Crystal	Space group	Functional	Remark	Highest zone-center phonon [cm⁻¹]
LuOH	R-3m	MACE-MPA-0 (machine-learned potential)	without LO-TO splitting	1192
MnCoFe2Ni2	P2/m	DFT-PBEsol	without LO-TO splitting	309
Al2Cu3RhTi2	P3m1	PET-OMat-S (machine-learned potential)	without LO-TO splitting	353
Co2TiTa	P21/m	MACE-MPA-0 (machine-learned potential)	without LO-TO splitting	237
hexagonal vanadium diboride	-	DFT (LDA)	without LO-TO splitting	954
Hf9Mg2CaO3	P-3m1	MACE-MPA-0 (machine-learned potential)	without LO-TO splitting	405
Ag2As2S7	C2/m	PET-MAD-S 1.6 (machine-learned potential)	without LO-TO splitting	387
Cs2SCl2Br4	I4/mmm	PET-OMat-S+D3(BJ) (machine-learned potential)	without LO-TO splitting	310
Na3Eu3Sb2Bi	P-62m	PET-OMat-S (machine-learned potential)	without LO-TO splitting	198
Ca3PSb	Pmmn	DFT-PBEsol	without LO-TO splitting	273
Sn2InNi3	P6/mmm	DFT-PBEsol	without LO-TO splitting	254
Fe2Sn	P-3m1	PET-OMat-S (machine-learned potential)	without LO-TO splitting	223